Simulation summary

| formula | system | method | remark | barrier height measured from the adsorbed state [eV] | ΔETS (relative to the separated reactants) [eV] | reverse activation energy from the adsorbed products [eV] | overall energy barrier, desorption included (largest energy rise from any state to any later state) [eV] |
|---|---|---|---|---|---|---|---|
| α-cristobalite SiO2(101) slab with a surface concentration of 4.9 F atoms per nm² | ligand transfer F* + SiBr(CH3)3 → Br* + SiF(CH3)3, which hands Br to a top Si atom (originally bonded to 3 O and 1 F), periodic surface cell, 1.63 nm² in area | ωB97M-V//r2SCAN+rVV10 | r2SCAN+rVV10 missed its lab check on barriers | 1.88 | 1.41 | 1.59 | 1.88 |